Computed values

Task: estimate the transition-state theory on ωB97M-V//r²SCAN+rVV10 result for the reaction Mo(CO)6 → Mo(CO)5* + CO at a full inhibitor layer of octylphosphonic acid (bound by OctPO3H2 + OH* → PC8H18O3* + H2O; 4.1 per nm²), less one molecule per cell, on non-crystalline SiO2 with 4.1 surface OH groups per square nanometer (1.45 nm² cell, gas at 10 Pa) (remark: not checked against measurements; an unconfirmed saddle; one patch of a glass that a learned potential made; the reference layer relaxed to a lower form; the separated products may be too high; the slab has a lower form; with estimated vibrations).
Answer: lg(r_net / s⁻¹) per site, competing pathways excluded, T = 150 °C -17.4, lg(r_net / s⁻¹) per site, competing pathways excluded, T = 250 °C -14.2 and lg(r_net / s⁻¹) per site, competing pathways excluded, T = 350 °C -12.0

Q: What does transition-state theory on optB88-vdW//r²SCAN+rVV10 give for the reaction Ru(acac)2(CO)2 → Ru(acac)(CO)2* + acac* (Ru(acac)2(CO)2 = bis(acetylacetonato)dicarbonylruthenium) at a full inhibitor layer of butanethiol (bound by BuSH → C4H9S* + ½ H2; 6.1 per nm²) on clean Cu(111) (1.48 nm² cell, gas at 10 Pa) (remark: not checked against measurements; a surface atom is drawn up, over an unknown barrier; from a constrained structure, not a true saddle; its electronic state is in doubt; the final products' energy is unknown; with estimated vibrations)?
A: The lg(r_net / s⁻¹) per site, competing pathways excluded, T = 150 °C is -25.7, the lg(r_net / s⁻¹) per site, competing pathways excluded, T = 250 °C is -21.2 and the lg(r_net / s⁻¹) per site, competing pathways excluded, T = 350 °C is -18.1.

Task: estimate the transition-state theory on r²SCAN+rVV10 result for the reaction Ru(EtCp)(dmpd) → Ru(dmpd)* + EtCp* (Ru(EtCp)(dmpd) = (2,4-dimethylpentadienyl)(ethylcyclopentadienyl)ruthenium) on clean Mo(110) (1.12 nm² cell, gas at 10 Pa) (remark: this method missed its lab check on sticking probabilities; a higher saddle may lie on the way; crowded by its periodic images; the adsorbed molecule has a nearly broken bond; with estimated vibrations).
Answer: lg(r_net / s⁻¹) per site, competing pathways excluded, T = 150 °C -18.5, lg(r_net / s⁻¹) per site, competing pathways excluded, T = 250 °C -12.5, lg(r_net / s⁻¹) per site, competing pathways excluded, T = 350 °C -8.5 and lg(r_net / s⁻¹) per site, competing pathways excluded, T = 450 °C -5.5

Task: estimate the transition-state theory on optB88-vdW//r²SCAN+rVV10 result for the reaction O-H* + Ru(EtCp)2 → O-Ru(EtCp)* + EtCpH (Ru(EtCp)2 = bis(ethylcyclopentadienyl)ruthenium) at a full inhibitor layer of (dimethylamino)trimethylsilane (bound by SiMe3(NMe2) + H* → SiC3H9* + C2H7N; 3.1 per nm²), less one molecule per cell, on hydroxylated m-HfO2(-111) (2.3 terminal OH/nm², 2.3 bridging OH/nm²) (1.31 nm² cell, gas at 10 Pa) (remark: not checked against measurements; the reference layer relaxed to a lower form; with estimated vibrations).
Answer: lg(r_net / s⁻¹) per site, competing pathways excluded, T = 150 °C -18.6, lg(r_net / s⁻¹) per site, competing pathways excluded, T = 250 °C -15.3 and lg(r_net / s⁻¹) per site, competing pathways excluded, T = 350 °C -13.1

Q: What does transition-state theory on r²SCAN+rVV10 give for the reaction C6H13F3NSi* → C3H4F3* + C3H9NSi* at a full inhibitor layer of (dimethylamino)dimethyl(3,3,3-trifluoropropyl)silane (bound by SiMe2(C2H4CF3)(NMe2) → SiC6H13NF3* + CH3*; 1.3 per nm²) on clean W(110) (1.48 nm² cell) (remark: this method missed its lab check on layers' densities and losses; faster ways of decomposing weren't searched; the product can fall back, so it assumes a further step that takes 1 s; the products may lie far above their lowest places; with estimated vibrations)?
A: The lg(r_net / s⁻¹) per site, competing pathways excluded, T = 150 °C is -1.1, the lg(r_net / s⁻¹) per site, competing pathways excluded, T = 250 °C is -1.0, the lg(r_net / s⁻¹) per site, competing pathways excluded, T = 350 °C is -0.8 and the lg(r_net / s⁻¹) per site, competing pathways excluded, T = 450 °C is -0.8.

Q: What does transition-state theory on HSE06-D3(BJ)//r²SCAN+rVV10 give for the reaction O-H* + RuO4 → O-RuO3(OH)* on hydroxylated hexagonal La2O3(0001), with 10.0 OH per nm² (1.20 nm² cell, gas at 10 Pa) (remark: r2SCAN+rVV10 missed its lab check on sticking probabilities; an electron probably moves on adsorption; its electronic state is in doubt; the product can fall back, so it assumes a further step that takes 1 s; the slab has a lower form; the surface has many forms, and lower ones may exist; with estimated vibrations)?
A: The lg(r_net / s⁻¹) per site, competing pathways excluded, T = 150 °C is -9.0, the lg(r_net / s⁻¹) per site, competing pathways excluded, T = 250 °C is -9.9, the lg(r_net / s⁻¹) per site, competing pathways excluded, T = 350 °C is -10.4 and the lg(r_net / s⁻¹) per site, competing pathways excluded, T = 450 °C is -10.8.

Task: estimate the transition-state theory on rev-vdW-DF2//r²SCAN+rVV10 result for the reaction [C8H18O3P]* + Mo(CO)6 → [C8H18O3P]Mo(CO)5* + CO at a full inhibitor layer of octylphosphonic acid (bound by OctPO3H2 → PC8H18O3* + ½ H2; 5.0 per nm²), less one molecule per cell, on bare TiN(100) (1.78 nm² cell, gas at 10 Pa) (remark: not checked against measurements; from a constrained structure, not a true saddle; the final products' energy is unknown; with estimated vibrations).
Answer: lg(r_net / s⁻¹) per site, competing pathways excluded, T = 150 °C -42.3, lg(r_net / s⁻¹) per site, competing pathways excluded, T = 250 °C -34.6 and lg(r_net / s⁻¹) per site, competing pathways excluded, T = 350 °C -29.3

Q: What does transition-state theory on optB88-vdW//r²SCAN+rVV10 give for the reaction Ge-H* + MoCl5 → Ge-MoCl4* + HCl at a full inhibitor layer of (dimethylamino)trimethylsilane (bound by SiMe3(NMe2) + H* → SiC3H9* + C2H7N; 3.3 per nm²) on Si0.5Ge0.5(100), with OH on each dimer's Si and H on its Ge, on alternate sides of the row (1.22 nm² cell, gas at 10 Pa) (remark: not checked against measurements; an electron may have moved between the precursor and the surface; from a constrained structure, not a true saddle; one random arrangement of the alloy; the final products' energy is unknown; with estimated vibrations)?
A: The lg(r_net / s⁻¹) per site, competing pathways excluded, T = 250 °C is -32.1, the lg(r_net / s⁻¹) per site, competing pathways excluded, T = 400 °C is -25.0 and the lg(r_net / s⁻¹) per site, competing pathways excluded, T = 550 °C is -20.4.

Task: estimate the transition-state theory on rev-vdW-DF2//r²SCAN+rVV10 result for the reaction Ru(acac)3 → C15H20O6Ru* + H* (by C-H scission; Ru(acac)3 = tris(acetylacetonato)ruthenium) at a full inhibitor layer of acetic acid (bound by AcOH → C2H3O2* + ½ H2; 7.6 per nm²), less one molecule per cell, on clean Ru(0001) (1.57 nm² cell, gas at 10 Pa) (remark: not checked against measurements; assumes that the H is carried off; with estimated vibrations).
Answer: lg(r_net / s⁻¹) per site, competing pathways excluded, T = 150 °C -10.9, lg(r_net / s⁻¹) per site, competing pathways excluded, T = 250 °C -10.1 and lg(r_net / s⁻¹) per site, competing pathways excluded, T = 350 °C -9.6

Task: estimate the transition-state theory on r²SCAN+rVV10 result for the reaction O-H* + CoCp2 → O-Co(C5H5)* + CpH (CoCp2 = bis(cyclopentadienyl)cobalt) on disordered RuO2 on Ru(0001) with an OH density of 3.8 nm⁻² (ruthenium native-oxide model) (1.57 nm² cell, gas at 10 Pa) (remark: this method missed its lab check on sticking probabilities; an upper limit; crowded by its periodic images; one patch of a glass that a learned potential made; the adsorbed molecule is an ion).
Answer: lg(r_net / s⁻¹) per site, competing pathways excluded, T = 150 °C -11.7, lg(r_net / s⁻¹) per site, competing pathways excluded, T = 250 °C -6.9, lg(r_net / s⁻¹) per site, competing pathways excluded, T = 350 °C -3.7 and lg(r_net / s⁻¹) per site, competing pathways excluded, T = 450 °C -1.5

Task: estimate the transition-state theory on r²SCAN+rVV10 result for the reaction [C2H3O2]* + MoCl5 → Cl* + [C2H3O2]MoCl4* at a full inhibitor layer of acetic acid (bound by AcOH + OH* → C2H3O2* + H2O; 4.1 per nm²), less one molecule per cell, on amorphous MoO3, OH coverage 4.1 nm⁻² (native MoOx model) (1.46 nm² cell, gas at 10 Pa) (remark: not checked against measurements; a structure isn't fully relaxed; an unconfirmed saddle; one patch of a glass that a learned potential made; the product can fall back, so it assumes a further step that takes 1 s; the reference layer relaxed to a lower form; with estimated vibrations).
Answer: lg(r_net / s⁻¹) per site, competing pathways excluded, T = 250 °C -8.1, lg(r_net / s⁻¹) per site, competing pathways excluded, T = 400 °C -9.3 and lg(r_net / s⁻¹) per site, competing pathways excluded, T = 550 °C -10.1

Task: estimate the transition-state theory on HSE06-D3(BJ)//r²SCAN+rVV10 result for the reaction O-H* + Mo(PhEt)2 → O-Mo(PhEt)(PhEt·H)* (Mo(PhEt)2 = bis(ethylbenzene)molybdenum) on a-Si2N2O surface with 1.7 NH2 nm⁻², 3.4 OH nm⁻² and 3.4 NH nm⁻² (1.18 nm² cell, gas at 10 Pa) (remark: r2SCAN+rVV10 missed its lab check on sticking probabilities; a higher saddle may lie on the way; a lower path may exist; an unconfirmed saddle; from a constrained structure, not a true saddle; its edge-sharing tetrahedra may be unusually reactive; one patch of a glass that a learned potential made; the product can fall back, so it assumes a further step that takes 1 s; the slab has a lower form).
Answer: lg(r_net / s⁻¹) per site, competing pathways excluded, T = 150 °C -15.4, lg(r_net / s⁻¹) per site, competing pathways excluded, T = 250 °C -15.3, lg(r_net / s⁻¹) per site, competing pathways excluded, T = 350 °C -15.2 and lg(r_net / s⁻¹) per site, competing pathways excluded, T = 450 °C -15.2

Task: estimate the transition-state theory on r²SCAN+rVV10 result for the reaction [C4H9S]* + HfCl4 → Cl* + [C4H9S]HfCl3 at a full inhibitor layer of butanethiol (bound by BuSH → C4H9S* + H*; 3.6 per nm²), less one molecule per cell, on clean CoSi2(111) terminated by a Si-Co-Si trilayer (1.10 nm² cell, gas at 10 Pa) (remark: not checked against measurements; with estimated vibrations).
Answer: lg(r_net / s⁻¹) per site, competing pathways excluded, T = 150 °C -8.1, lg(r_net / s⁻¹) per site, competing pathways excluded, T = 250 °C -5.5 and lg(r_net / s⁻¹) per site, competing pathways excluded, T = 350 °C -3.7

Q: What does transition-state theory on rev-vdW-DF2//r²SCAN+rVV10 give for the reaction Ru(tmm)(CO)3 → Ru(tmm)(CO)2* + CO (Ru(tmm)(CO)3 = tricarbonyl(trimethylenemethane)ruthenium) at a full inhibitor layer of aniline (bound by aniline → C6H6N* + H*; 2.7 per nm²), less one molecule per cell, on clean amorphous Al2O3 (1.11 nm² cell, gas at 10 Pa) (remark: not checked against measurements; an unconfirmed saddle; one patch of a glass that a learned potential made; with estimated vibrations)?
A: The lg(r_net / s⁻¹) per site, competing pathways excluded, T = 150 °C is -15.3, the lg(r_net / s⁻¹) per site, competing pathways excluded, T = 250 °C is -12.3 and the lg(r_net / s⁻¹) per site, competing pathways excluded, T = 350 °C is -10.2.

Task: estimate the transition-state theory on rev-vdW-DF2//r²SCAN+rVV10 result for the reaction O-H* + Hf(NMe2)4 → O-Hf(NMe2)3* + HNMe2 (Hf(NMe2)4 = tetrakis(dimethylamido)hafnium) at a full inhibitor layer of 3-hexyne (bound by hexyne + H* → C6H11*; 2.8 per nm²) on OH-covered wurtzite CoO(0001) (5.7 bridging OH/nm²) as a model for the native oxide on Co (1.40 nm² cell, gas at 10 Pa) (remark: not checked against measurements; from a constrained structure, not a true saddle; the final products' energy is unknown; this method nearly closes the oxide's gap; with estimated vibrations).
Answer: lg(r_net / s⁻¹) per site, competing pathways excluded, T = 150 °C -49.2, lg(r_net / s⁻¹) per site, competing pathways excluded, T = 250 °C -40.8 and lg(r_net / s⁻¹) per site, competing pathways excluded, T = 350 °C -35.1